DFT results

Bi3PdSr (Pmn21) by r2SCAN+rVV10 => size of the Pd NMR quadrupolar coupling C_Q 36.7 MHz, highest ν_NQR(Pd) 10.7 MHz